* pristine Ir(111), surface Ir atom (bonded to 9 Ir, and to Ti and I of the adsorbate; 0.1 Å above the adsorbate-free surface's top heavy atom; one of 3 alike) beside intact adsorbed TiI4, coverage 0.98 × 10¹⁴ cm⁻²: r2SCAN ΔSCF on r2SCAN+rVV10 geometries (remark: its lab check passed, but had no case like this; partly dissociated, with a bond stretched by over 18%; at best metastable, as a reacted form is lower) core-level Ir 4f7/2 binding energy (from the Fermi level, calibrated to one measured line) 60.49 eV, core-level Ir 4f7/2 binding-energy shift (relative to the substrate's own line) -0.32 eV, initial-state part of the Ir 4f7/2 shift (relative to the substrate's own line) -0.39 eV, final-state (screening) part of the Ir 4f7/2 shift (relative to the substrate's own line) 0.07 eV